HSE06 hybrid DFT predicts that substitutional Mo–Se vacancy complex, with Mo at the W site, in freestanding monolayer 2H-WSe2 has a charge state with the lowest formation energy at midgap EF of 0.00 e, a largest stable q (signed) of 0.00 e and a lower limit of the stable charge-state range of -1 e.

r2SCAN+rVV10 gives an adatom of O on free-standing monolayer MoS2 (2H) under 2% biaxial compression a charge state with the lowest formation energy at midgap EF of 0.00 e.